Simulation summary

## an isolated pair of neutral Li and Fe atoms, lowest electronic state found, the interaction energy over the bare nuclei's repulsion
scalar-relativistic r2SCAN results
remark: not checked against measurements
screening function of the repulsive pair potential at 1.3 Å: 0.00411
screening function of the repulsive pair potential at 1.4 Å: 0.00278
screening function of the repulsive pair potential at 1.5 Å: 0.00170
screening function of the repulsive pair potential at 1.6 Å: 0.000778
screening function of the repulsive pair potential at 1.8 Å: -0.000650
screening function of the repulsive pair potential at 2 Å: -0.00160

## a free-standing (01-12) film of 8 cation layers cut from α (corundum, R-3c) Al2O3, indexed on a 4.8 × 4.8 × 13.0 Å cell, with 2 HF taken up on each face per 24 Å² cell
r2SCAN+rVV10 results
remark: not checked against measurements
average bond distance in metal layer 1 counting inward from the surface (mean of top and bottom): 1.856 Å
average bond distance in metal layer 2 counting inward from the surface (mean of top and bottom): 1.896 Å
average bond distance in metal layer 3 counting inward from the surface (mean of top and bottom): 1.901 Å
average bond distance in metal layer 4 counting inward from the surface (mean of top and bottom): 1.898 Å